Simulation summary

Within PBEsol+DMFT, the (11-20) face of CrTl2NaCl6 (P-3m1, #164) (6.9 Å film) is found to have a largest screened d-shell local moment in the paramagnetic phase of 3.049 μ_B and a maximum instantaneous local moment of a d shell of 3.208 μ_B.